Calculated properties

Ir3Pt in P4/mmm, Fe substituting for Pt, 1 in 8
functional: optB88-vdW
electronic DOS in a window of about ±0.4 eV centered on the Fermi energy: 1.061 states/eV per atom
electron spin polarization in an energy window around E_F: 1.19 %
net spin magnetization integrated over the cell: 2.995 Bohr magnetons
maximum atom-resolved spin moment: 2.775 Bohr magnetons

Al3 Ir2 La2 in C2/m
functional: DFT-HSE06
computed electronic band gap: 0.00 eV

Ga5 In2 P3 Sb4 in P1, Si_Ga (site 3 of 5), 1 in 15
functional: DFT (LDA)
remark: doubtful: it includes the strain energy of another functional's geometry
substitution energy E_sub: 1.16 eV

As1 Mg1 Pt1 in F-43m, neutral As_Pt, 48-atom cell
functional: mBEEF
remark: doubtful
electronic DOS in a window of about ±0.4 eV centered on the Fermi energy: 0.352 states/eV per atom

Bi1 Cd2 O6 Sb1 in R3
functional: GW (G0W0@PBEsol)
computed electronic band gap: 2.72 eV

IrNi5 in Cm, (010) surface, 7.6 Å film
functional: DFT-PBEsol
⟨d_NN⟩: 2.396 Å
film thickness t from the outermost nuclear positions: 6.284 Å
minimum distance between any two atoms: 2.366 Å

Mg4 Pd1 Zn2 in R-3m, Mn_Mg (7-fold site), 1 in 16
functional: DFT-PBEsol
electronic DOS in a window of about ±0.4 eV centered on the Fermi energy: 0.366 states/eV per atom
electron spin polarization in an energy window around E_F: -11.82 %
net spin magnetization integrated over the cell: 3.846 Bohr magnetons
maximum atom-resolved spin moment: 3.709 Bohr magnetons

Bi2 Rh3 S2 in I213
functional: r²SCAN+D3(BJ)-ATM
electronic DOS in a window of about ±0.4 eV centered on the Fermi energy: 0.491 states/eV per atom